LDA on r²SCAN+rVV10 geometries predicts that a wurtzite Al0.75Y0.25N(0001) capacitor with Zr(0001) electrodes under short-circuit boundary conditions (hcp zirconium contacts strained to fit a film 8 cation layers thick, ordered alloy with the less common cation in zigzag chains, single polarization domain) (remark: the same calculation in HSE06 missed its lab check; an interface reacted; a band edge is near the Fermi level in r2SCAN+rVV10, so carriers may spill into the film) has an electron barrier (interface that the polarization points away from) of 0.05 eV, an electron barrier (interface that the polarization points toward) of 1.15 eV, a hole barrier (interface that the polarization points away from) of 2.73 eV and a hole barrier (interface that the polarization points toward) of 1.62 eV. PBEsol on HSE06 geometries predicts that Sn on Ga's site next to Zn on Ga's site in beta-Ga2O3 [C2/m] (charge +1, spin 1/2, on the Ga site with 4 O at a mean 1.84 Å and the Ga site with 6 O at a mean 2.00 Å, about Cs symmetry, nucleus: Zn with 4 O at 1.87 to 2.02 Å, part of the defect, 2.02 Å from the atom with the most spin) has a quadrupole coupling eQVzz/h of ⁶⁷Zn of 25.4 MHz and a net spin on the atom (in its Voronoi cell) of 0.041 electrons. G0W0@ωB97X-D3(BJ)//ωB97X-D3(BJ) gives gaseous ZnCl(dmp) (name: chloro(3-dimethylaminopropyl)zinc) (remark: not checked against measurements) a binding energy of occupied level 14 (counted from the highest, with levels of like energy grouped) of 16.3 eV, a binding energy of occupied level 15 (counted from the highest, with levels of like energy grouped) of 16.4 eV, a binding energy of occupied level 16 (counted from the highest, with levels of like energy grouped) of 17.1 eV, a binding energy of occupied level 17 (counted from the highest, with levels of like energy grouped) of 19.2 eV, a binding energy of occupied level 18 (counted from the highest, with levels of like energy grouped) of 20.6 eV and a binding energy of occupied level 19 (counted from the highest, with levels of like energy grouped) of 22.4 eV. r²SCAN on r²SCAN+rVV10 geometries gives a C atom (bonded to 2 C and F) of intact adsorbed hexafluorobutadiene on hydroxylated (-111) face of monoclinic-phase ZrO2 bearing 4.5 bridging OH groups per square nanometer (surface coverage 0.75 nm⁻²) a Bader charge of C (ground state) of 0.74 e, a Bader charge of C (with the core hole, counting its charge) of -0.59 e and an adsorbate's gain of Bader electrons with the core hole (which overstates the charge transfer) of 0.21. r2SCAN gives F on O's site in amorphous In-Ga-Zn oxide (In:Ga:Zn = 5:1:6) (mean over sites) (remark: a learned potential made the glass; not checked against measurements; a lower hop is often missed; one hop doesn't show how mobile it is) a lowest single-hop barrier (charge +1, F moves to another place) of 1.68 eV. r2SCAN predicts that an isolated [2-1-10] nanowire with a diameter of 1.18 nm, made of tantalum silicide TaSi2 [P6_222, no. 180] (longitudinal transport at 300 K, one 36-atom Ta12Si24 unit per period) (remark: not checked against measurements; partly reconstructed from the ideal cut; magnetic here, unlike the bulk, perhaps spuriously) has a ballistic conductance (Fermi level shifted by -0.2 eV) of 3.06 G₀, a ballistic conductance (Fermi level shifted by -0.1 eV) of 3.65 G₀, a ballistic conductance (Fermi level shifted by +0.1 eV) of 2.20 G₀ and a ballistic conductance (Fermi level shifted by +0.2 eV) of 1.84 G₀. r²SCAN on r²SCAN+rVV10 geometries predicts that a surface O atom (bonded to Hf, and to Ge of the adsorbate; accepting an H bond from O; level with the adsorbate-free surface's top heavy atom) beside reacted GeCl4 (split into Cl3Ge (on O) and Cl (on Hf)) on amorphous HfO2 with 6.7 OH per nm² (coverage 0.84 per nm²) (remark: one small patch, and a learned potential made the glass; other products may be lower) has a Bader charge of O (ground state) of -1.26 e and a Bader charge of O (with the core hole, counting its charge) of -0.76 e. r²SCAN ΔSCF on HSE06 geometries gives an O atom (bonded to 2 Al at 1.71 to 1.74 Å with an angle of 123°; 0.3 Å into the amorphous Al2O3 from the interface) in a stack of Ga-terminated GaSb(001)/Al2O3 heterostructure (remark: atoms' shifts narrowly missed their lab check; one small model of the interface) a core-level O 1s binding-energy shift (relative to the mean line inside the amorphous Al2O3) of -1.94 eV. PBEsol gives the band of the antisymmetric N-H stretch of weakly hydrogen-bonded NH2 bonded to Si (the higher in wavenumber of 2 such; one mode per cell) at the reacting site after the step N-H* + HfI4 → N-HfI3* + HI on β-Si3N4(0001) with surface densities of 6.0 nm⁻² for NH2 and 6.0 nm⁻² for NH (cell area 1.5 nm²) (remark: not checked against measurements; the product may have lower forms) an infrared intensity (per cell, field normal to the surface) of 11 km/mol. PBEsol on r²SCAN geometries gives Li solute in zirconium carbide ZrC [Fm-3m, no. 225] (chemical-potential range limited by precipitation of the pure elements or by vacancies forming spontaneously, without other compounds as competing phases) (remark: not checked against measurements) an equilibrium activation energy of diffusion as an interstitial, from its most stable site (Zr-rich) of 1.46 eV and an equilibrium activation energy of diffusion as an interstitial, from its most stable site (C-rich) of 1.46 eV. r²SCAN on HSE06 geometries gives the (Au_Si + Fe_i) complex in diamond cubic Si (charge 0, spin 3/2, about Cs symmetry, nucleus: Si with 4 Si at 2.35 to 2.41 Å and 1 Fe at 2.64 Å, 2.64 Å from the atom with the most spin) (remark: the isotropic part lacks core polarization) an isotropic ²⁹Si hyperfine coupling a of -4.63 MHz and an axial ²⁹Si hyperfine coupling b (A∥ = a + 2b) of -1.23 MHz. r2SCAN gives zinc at the Σ9 (114)[1-10] symmetric tilt grain boundary in fcc iridium (solute on the Ir site 0.5 Å away from the interface plane, boundary area of 1.25 nm² per solute atom) (remark: this method missed its lab check) a segregation energy from a substitutional site in bulk Ir (negative if bound) of -0.48 eV. rev-vdW-DF2 with HSE06 band edges gives Au_Mg in magnesium zinc selenide MgZn7Se8 [F-43m, no. 216] (chemically ordered alloy, elemental reservoirs (Δμi = 0 for all species)) (remark: not checked against measurements) a formation energy with Fermi level in mid gap of 3.53 eV and a most stable charge with Fermi level in mid gap of -1 e. harmonic transition-state theory on RPBE//rev-vdW-DF2 gives the reaction Ni(tmeda)Cl2* → Ni(CH3N(CH2)CH2CH2N(CH3)CH3)Cl2* + H* on Al/Ni-terminated NiAl(110) precovered with 7.3 CH3 per nm² (1.64 nm² cell, tmeda: tetramethylethylenediamine) (remark: any barrier to entering the layer is left out; may be too fast, as any rise to the separated fragments isn't counted; may be bound too weakly, as this method favours another spin; further bonds break past the saddle) a log10 of the reaction probability per collision from the gas (300 °C, if the layer doesn't block it) of -24.1. TASK on r²SCAN+rVV10 geometries predicts that MoS2 (2H polytype, P63/mmc) containing 7.7×10²⁰ Tc atoms per cm³ on 4.17% of its Mo lattice sites (bulk vdW solid, neutral dopant array, undoped-host lattice parameters from r2SCAN+rVV10, site point group mm2, SOC off) (remark: not checked against measurements; the band edge that is followed isn't the host's outermost in this method) has a calculated band gap of the undoped host of 1.226 eV. optB88-vdW//rev-vdW-DF2 gives ScCp adsorbed on Al/Sc-terminated Al3Sc(111) precovered with 6.9 Sc per nm² (1.16 nm² cell) (remark: the same calculation in rev-vdW-DF2 missed its lab check on clean surfaces) a formation energy (against Sc(s), CH4(g) and H2(g)) of 2.78 eV and a change in adsorption energy from the clean surface (positive if weaker) of -0.74 eV.